- Au(111)–B-terminated NbB2(0001) interface: r2SCAN+rVV10 contact angle θ 35 deg
- P-62m SrP(10-10)/Pnma GdScO3(001) interface: r2SCAN+rVV10 dipole-induced potential shift at the interface 0.23 eV
- Ba6PtS (R-3, No. 148): r2SCAN meta-GGA ρλ along the worst axis 121 ×10⁻¹⁶ Ω m², degree of spin polarization of the current 19 %
- bcc Rb: rev-vdW-DF2 (remark: from a calculation that gave no moduli) stiffness matrix element C11 3.4 GPa, stiffness matrix element C12 2.9 GPa, stiffness matrix element C13 2.9 GPa, stiffness matrix element C33 3.4 GPa, stiffness matrix element C44 2.1 GPa, stiffness matrix element C66 2.1 GPa; vs measured: C11 2.96 GPa (cubic, single crystal, 170 K), C12 2.5 GPa (cubic, single crystal, 170 K), C44 1.71 GPa (cubic, single crystal, 170 K)
- YNbFe10 (Pmmm, No. 47): r2SCAN with spin–orbit coupling local orbital moment on Y for spin quantisation along the c axis -0.004 μ_B
- R-3m CaUO4(01-12) with a Pnnm Bi2O2S(110) overlayer: r2SCAN+rVV10 with HSE06 band edges (remark: this method missed its lab check) ΔE_c (Bi2O2S relative to CaUO4) -0.05 eV
- NbVIrPt (Pmmm, No. 47), 193Ir Mössbauer parameters: r2SCAN meta-GGA Ir Mössbauer ΔE_Q -0.72 mm/s, electric field gradient V_zz at Ir -4.69 ×10²¹ V/m², Ir-site field-gradient asymmetry parameter 0.02
- α-As2Te3, As antisite on the Te site (As_Te), site 4i at 0.28 0 0.34, in the growth that favours it most: r2SCAN+rVV10 with HSE06 band edges midgap formation energy 0.36 eV